AlAsSiSe [P3m1]
functional: MACE-MPA-0+D3(BJ) (machine-learned potential)
elastic constant C44: 10.10 GPa
Poisson's ratio (Hill average): 0.252

hexagonal niobium nickel boride NbNiB [#189]
functional: DFT (PBEsol)
elastic constant C44: 184.7 GPa
Poisson's ratio (Hill average): 0.283
longitudinal speed of sound in a polycrystal: 7.428 km/s
transverse speed of sound in a polycrystal: 4.088 km/s
elastic Debye temperature: 613.0 K

tetragonal MgAg2SiTe4 [#82]
functional: PET-OMat-S (machine-learned potential)
elastic constant C44: 19.79 GPa
Poisson's ratio (Hill average): 0.334
longitudinal speed of sound in a polycrystal: 3.386 km/s
transverse speed of sound in a polycrystal: 1.692 km/s
elastic Debye temperature: 178.1 K

tetragonal ordered SrCdSi0.25Ge0.75 [#107]
functional: SevenNet-0 (machine-learned potential)
elastic constant C44: 16.63 GPa
Poisson's ratio (Hill average): 0.350
longitudinal speed of sound in a polycrystal: 3.431 km/s
transverse speed of sound in a polycrystal: 1.649 km/s
elastic Debye temperature: 184.5 K

Pd5In [P-62m]
functional: MACE-MPA-0 (machine-learned potential)
elastic constant C44: 38.55 GPa
Poisson's ratio (Hill average): 0.361
longitudinal speed of sound in a polycrystal: 4.261 km/s
transverse speed of sound in a polycrystal: 1.985 km/s
elastic Debye temperature: 262.8 K

tetragonal lanthanum zinc silicide LaZn3Si [#99]
functional: MACE-MPA-0 (machine-learned potential)
elastic constant C44: 52.71 GPa
Poisson's ratio (Hill average): 0.251
longitudinal speed of sound in a polycrystal: 4.659 km/s
transverse speed of sound in a polycrystal: 2.685 km/s
elastic Debye temperature: 331.6 K

trigonal ordered In1.5Ga1.5N2As [#156]
functional: DFT (PBEsol)
elastic constant C44: 22.78 GPa
Poisson's ratio (Hill average): 0.359
longitudinal speed of sound in a polycrystal: 4.812 km/s
transverse speed of sound in a polycrystal: 2.260 km/s
elastic Debye temperature: 295.8 K

tetragonal yttrium molybdenum oxide Y2MoO6 [#121]
functional: PET-OMat-S (machine-learned potential)
elastic constant C44: 40.62 GPa
Poisson's ratio (Hill average): 0.336
longitudinal speed of sound in a polycrystal: 6.161 km/s
transverse speed of sound in a polycrystal: 3.066 km/s
elastic Debye temperature: 420.7 K

AgLaPt [P4/nmm]
functional: MACE-MPA-0 (machine-learned potential)
elastic constant C44: 32.15 GPa
Poisson's ratio (Hill average): 0.338
longitudinal speed of sound in a polycrystal: 3.297 km/s
transverse speed of sound in a polycrystal: 1.633 km/s
elastic Debye temperature: 191.3 K

tetragonal Sc-Pd-Ag compound Sc2PdAg [#123]
functional: PET-OMAD-S (machine-learned potential)
elastic constant C44: 49.21 GPa
Poisson's ratio (Hill average): 0.340
longitudinal speed of sound in a polycrystal: 4.569 km/s
transverse speed of sound in a polycrystal: 2.249 km/s
elastic Debye temperature: 285.1 K

trigonal Nb-Ta-Mo compound Nb4Ta3Mo2 [#164]
functional: PET-OMAD-S (machine-learned potential)
elastic constant C44: 42.19 GPa
Poisson's ratio (Hill average): 0.402
longitudinal speed of sound in a polycrystal: 4.357 km/s
transverse speed of sound in a polycrystal: 1.766 km/s
elastic Debye temperature: 231.6 K

Cs2WO4 [I-42m]
functional: MACE-MPA-0 (machine-learned potential)
elastic constant C44: 2.35 GPa
Poisson's ratio (Hill average): 0.393
longitudinal speed of sound in a polycrystal: 2.003 km/s
transverse speed of sound in a polycrystal: 0.841 km/s
elastic Debye temperature: 87.71 K

tetragonal copper selenophosphate [#121]
functional: DFT (PBEsol)
elastic constant C44: 39.33 GPa
Poisson's ratio (Hill average): 0.334
longitudinal speed of sound in a polycrystal: 4.514 km/s
transverse speed of sound in a polycrystal: 2.252 km/s
elastic Debye temperature: 276.3 K

CuAl2PSe2 [I-4m2]
functional: PET-OMat-S (machine-learned potential)
elastic constant C44: 42.95 GPa
Poisson's ratio (Hill average): 0.293
longitudinal speed of sound in a polycrystal: 5.396 km/s
transverse speed of sound in a polycrystal: 2.918 km/s
elastic Debye temperature: 347.7 K

CaAu2Se2 [P-3m1]
functional: DFT (PBEsol)
elastic constant C44: 0.97 GPa
Poisson's ratio (Hill average): 0.423

tetragonal Ti-Cu-Ni-Al compound Ti2CuNi3Al2 [#115]
functional: MACE-MPA-0 (machine-learned potential)
elastic constant C44: 93.36 GPa
Poisson's ratio (Hill average): 0.334
longitudinal speed of sound in a polycrystal: 6.012 km/s
transverse speed of sound in a polycrystal: 3.005 km/s
elastic Debye temperature: 427.3 K

hexagonal Rh-Zn-Al compound RhZn2Al6 [#189]
functional: HISS
elastic constant C44: 17.00 GPa
Poisson's ratio (Hill average): 0.321
longitudinal speed of sound in a polycrystal: 5.639 km/s
transverse speed of sound in a polycrystal: 2.894 km/s
elastic Debye temperature: 388.4 K

trigonal Ti-Cu-Al compound Ti2CuAl9 [#164]
functional: PET-OMat-S (machine-learned potential)
elastic constant C44: 41.72 GPa
Poisson's ratio (Hill average): 0.285
longitudinal speed of sound in a polycrystal: 6.769 km/s
transverse speed of sound in a polycrystal: 3.710 km/s
elastic Debye temperature: 492.3 K

rhombohedral La-Rh-Al compound La2Rh3Al [#166]
functional: PET-OMat-S (machine-learned potential)
elastic constant C44: 21.97 GPa
Poisson's ratio (Hill average): 0.333
longitudinal speed of sound in a polycrystal: 4.315 km/s
transverse speed of sound in a polycrystal: 2.162 km/s
elastic Debye temperature: 268.5 K

tetragonal iron cobalt aluminum carbide FeCo2AlC [#123]
functional: MACE-MPA-0 (machine-learned potential)
elastic constant C44: 94.58 GPa
Poisson's ratio (Hill average): 0.283
longitudinal speed of sound in a polycrystal: 7.236 km/s
transverse speed of sound in a polycrystal: 3.983 km/s
elastic Debye temperature: 605.2 K

tetragonal PbGeO4 [#113]
functional: PET-OMAD-S (machine-learned potential)
elastic constant C44: 63.23 GPa
Poisson's ratio (Hill average): 0.309

tetragonal La-Cu-In compound La4CuIn [#123]
functional: DFT (PBEsol)
elastic constant C44: 19.33 GPa
Poisson's ratio (Hill average): 0.321
longitudinal speed of sound in a polycrystal: 2.312 km/s
transverse speed of sound in a polycrystal: 1.188 km/s
elastic Debye temperature: 129.5 K

tetragonal Au-Cu-Ga compound AuCu5Ga2 [#139]
functional: MACE-MPA-0 (machine-learned potential)
elastic constant C44: 60.80 GPa
Poisson's ratio (Hill average): 0.360
longitudinal speed of sound in a polycrystal: 4.251 km/s
transverse speed of sound in a polycrystal: 1.987 km/s
elastic Debye temperature: 279.2 K

trigonal RbPtO6I [#149]
functional: MACE-MPA-0 (machine-learned potential)
elastic constant C44: 11.92 GPa
Poisson's ratio (Hill average): 0.302
longitudinal speed of sound in a polycrystal: 3.647 km/s
transverse speed of sound in a polycrystal: 1.944 km/s
elastic Debye temperature: 250.2 K